First-principles data

Sr2PdCuN (strontium palladium copper nitride) [P4/mmm] was studied in DFT (PBEsol), where its enthalpy of formation equals -0.45 eV/atom. Cd2HgMgS4 [Pmm2] was studied in HSE06 hybrid DFT, where its enthalpy of formation equals -0.85 eV/atom. Within optB88-vdW, GaAl2N3 (gallium aluminum nitride) [Imm2] is found to have an enthalpy of formation of -1.36 eV/atom. LiMgN3O6 [R3m] was studied in r2SCAN meta-GGA, where its enthalpy of formation equals -0.91 eV/atom. Within DFT-LDA, Mg2Al3GaO8 [Cm] is found to have an enthalpy of formation of -3.11 eV/atom. Within DFT-LDA, Ti2Au2CuZnAl2 [P-4m2] (remark: doubtful: it includes the strain energy of another functional's geometry) is found to have an enthalpy of formation of -0.35 eV/atom. Within r2SCAN meta-GGA, the Co-Ti-Mn compound Co4Ti3Mn [Im-3m] is found to have an enthalpy of formation of -0.41 eV/atom. Cd2BeS2Te [P3m1] was studied in r2SCAN+D3(BJ), where its enthalpy of formation equals -0.58 eV/atom. the Y-Ni-Zn-Al compound Y3NiZn2Al3 [P-62m] was studied in TM (remark: doubtful: it includes the strain energy of another functional's geometry), where its enthalpy of formation equals -0.52 eV/atom. Within r2SCAN meta-GGA, HfNb2O7 (hafnium niobium oxide) [Pa-3] is found to have an enthalpy of formation of -3.08 eV/atom. Y2Cu2Zn [Immm] was studied in PET-MAD-S 1.6 (machine-learned potential), where its enthalpy of formation equals -0.32 eV/atom. Sc3Au2Rh [P4/mmm] was studied in HSE06 hybrid DFT (remark: doubtful: it includes the strain energy of another functional's geometry), where its enthalpy of formation equals -0.96 eV/atom.